DFT results

A substitutional scandium impurity at the silicon site in alpha-quartz silicon(IV) oxide (charge +1, spin 1, about C1 symmetry, nucleus: Sc with 5 O at 1.85 to 2.32 Å, part of the defect, 3.27 Å from the atom with the most spin) was studied in hybrid DFT (HSE06) (remark: a lower, rearranged state exists), where its spin-up minus spin-down electron count in the atom's Voronoi cell equals -0.012 electrons, its PAW-sphere s spin population of the atom equals -0.002 electrons, its site-projected net spin of p character (PAW sphere) equals -0.002 electrons and its atomic d spin population ρ$_{d}$ (PAW sphere) equals -0.013 electrons.
Substitutional chlorine in diamond cubic elemental silicon (charge +2, spin 1/2, about C2v symmetry, nucleus: Si with 4 Si at 2.35 to 2.36 Å, 3.89 Å from the atom with the most spin, mean of 2 alike) was studied in DD-PBE0 on HSE06 geometries, where its spin-up minus spin-down electron count in the atom's Voronoi cell equals 0.005 electrons.
A substitutional oxygen impurity at the carbon site next to a silicon vacancy defect in 4H-carborundum (P6$_{3}$mc, No. 186) (4H polytype, charge +1, spin 3/2, on the hexagonal site of C and the quasi-cubic site of Si, about Cs symmetry, nucleus: Si with 4 C at 1.83 to 1.89 Å, 1.83 Å from the atom with the most spin, mean of 2 alike) was studied in DD-PBE0 on HSE06 geometries (remark: a state with opposed spins is lower; not HSE06's ground state), where its spin-up minus spin-down electron count in the atom's Voronoi cell equals 0.011 electrons.
Within DD-PBE0 on HSE06 geometries, a substitutional carbon impurity at the oxygen site in m-hafnium(IV) oxide (charge -1, spin 1/2, on the O site with 4 Hf at a mean 2.20 Å, about C1 symmetry, nucleus: Hf with 6 O at 2.08 to 2.24 Å and 1 C at 2.20 Å, 2.2 Å from the atom with the most spin) (remark: this charge is never the stable one) is found to have a spin-up minus spin-down electron count in the atom's Voronoi cell of 0.000 electrons.